With HSE12s, we obtain for Al-site Hg in tetragonal AlRuMo (I4mm) (on 1 of 9 sublattice sites) (remark: doubtful: this method may have relaxed the cell to another structure than the given one) an electronic density of states near the Fermi level (within about 0.4 eV) of 0.391 states/eV per atom. Calculations on Si substituting for As in HfCo4As2 (P42/mnm) (1 in 8) with r2SCAN yield an electronic density of states near the Fermi level (within about 0.4 eV) of 0.604 states/eV per atom, a spin polarisation near the Fermi level of -42.22 %, a total spin magnetic moment of the cell of 23.13 μB and a maximum site-projected spin moment of 1.576 μB. Calculations on orthorhombic Ge$_2$N$_2$O (Cmc2$_1$) with DD-RSH-CAM yield a calculated bandgap energy of 5.68 eV. With PBEsol, we obtain for monoclinic Cu$_2$Ca$_4$SO$_5$ (C2/m) (remark: doubtful: the cell and its end members may not have kept one structure) a mixing enthalpy with respect to Immm Ca$_2$CuO$_3$ and Immm Ca$_2$CuS$_3$ of 60.91 meV/atom. Calculations on orthorhombic NiV$_5$ (Cmmm) with PBEsol yield an electronic density of states near the Fermi level (within about 0.2 eV) of 1.135 states/eV per atom, a Voigt–Reuss–Hill shear modulus of 62.68 GPa, a Young's modulus (Voigt–Reuss–Hill average) of 170.7 GPa, a Hill-averaged Poisson ratio of 0.362, a longitudinal wave speed c$_L$ in a polycrystal of 6.443 km/s and a S-wave velocity of the polycrystalline material of 2.998 km/s. Calculations on a neutral Zr vacancy in ZrGa2Al (I-4m2) (36-atom cell) with HSE06 yield an electronic density of states near the Fermi level (within about 0.4 eV) of 0.267 states/eV per atom. With LDA, we obtain for neutral Te on the Ge site in orthorhombic CoGeTe (Pbca) (pure-element reservoirs, 24-atom supercell) (remark: doubtful: it includes the strain energy of another functional's geometry) a formation energy E$_f$ of 0.90 eV. Calculations on tetragonal NbYSe$_4$ (I4$_1$/a) with TM yield a formation enthalpy of -1.03 eV atom⁻¹. With HISS+SOC, we obtain for the (0 0 1) face of monoclinic ScBaTe$_3$ (C2/m) (8.1 Å thin film) an EA of 4.23 eV. Calculations on Mg-site In in monoclinic Bi$_2$MgBa$_2$ (C2/c) (on 1 of 6 sublattice sites) with HSE06 (remark: doubtful: it includes the strain energy of another functional's geometry) yield a ΔE$_{sub}$ of 1.05 eV. With PBEsol, we obtain for Cu-site Fe in orthorhombic CuPdHf$_4$ (Cmmm) (on 1 of 6 sublattice sites) a ΔE$_{sub}$ of 0.26 eV. Calculations on Ga-site Sn in tetragonal Ga$_2$Ir$_2$La (I4/mmm) (on 1 of 10 sublattice sites) with PBEsol yield a ΔE$_{sub}$ of 0.54 eV. Calculations on Hf-site Zr in rock salt hafnium nitride (on 1 of 27 sublattice sites) with r2SCAN yield an a of 4.528 Å, an average distance from the dopant site to its 6 nearest neighbors of 2.303 Å and a relative change in volume per atom of 0.177 %. With vdW-DF2, we obtain for the (1 0 0) face of orthorhombic Pd$_3$Ti$_2$ (Cmcm) (7.0 Å thin film) a workfunction of 5.15 eV. With MS2, we obtain for orthorhombic Sb$_4$SiSe$_4$S$_4$ (Imm2) (remark: doubtful) a hole effective mass (harmonic mean over directions) of 0.580 m_e. With r2SCAN+SOC, we obtain for the (10$\bar{1}$1) face of rhombohedral Ga$_3$Ag$_3$Mg (R$\bar{3}$m) (12.6 Å thin film) (remark: doubtful) an electronic density of states near the Fermi level (within about 0.2 eV) of 0.265 states/eV per atom. Calculations on neutral Zn on the Sr site in tetragonal GaInZn$_2$Sr (I4mm) (supercell of 25 atoms) with r2SCAN yield an average nearest-neighbor outward relaxation at the defect site of -0.002 Å and a maximum host-atom displacement of 0.273 Å. With r2SCAN+D3(BJ)-ATM, we obtain for Ga-site Ca (4-fold site) in β-gallium oxide (C2/m) (on 1 of 12 sublattice sites) a calculated largest energy gap near the Fermi level of 2.941 eV and a calculated occupied-unoccupied gap of 0.000 eV. Experimentally, undoped Ga2O3 (C2/m) has a band gap of 4.85 eV (300 K). Calculations on the (11-20) surface of MgHf2C (R-3m) (8.1 Å film) with HSE06 yield a workfunction of 3.38 eV. Calculations on the (0 0 1) face of orthorhombic PtZrSi$_2$ (Cmcm) (3.9 Å thin film) with PBEsol yield a workfunction of 4.69 eV. With HSE06, we obtain for a neutral Ta vacancy (site 2 of 2) in Ta3Mo (Immm) (36-atom cell) an electronic density of states near the Fermi level (within about 0.4 eV) of 0.776 states/eV per atom. Calculations on the (0 1 0) face of monoclinic ruthenium tetraphosphide (4.7 Å thin film) with GW (G0W0@r2SCAN) yield a calculated minimum direct energy gap of 1.001 eV. Experiment gives bulk RuP4 (r, CdP4 type, P21/c) a band gap of 0.38 eV (powder, 300 to 500 K, thermal gap, twice the resistivity activation energy, resistivity vs temperature). With LDA, we obtain for a neutral In vacancy in PdCu2In (P4/mmm) (32-atom cell) an electronic density of states near the Fermi level (within about 0.4 eV) of 0.338 states/eV per atom. With BEEF-vdW, we obtain for the (11$\bar{2}$0) face of rhombohedral AuMn$_2$C (R$\bar{3}$m) (8.6 Å thin film) (remark: doubtful: it includes the strain energy of another functional's geometry) a surface formation energy of 1.79 J/m^2.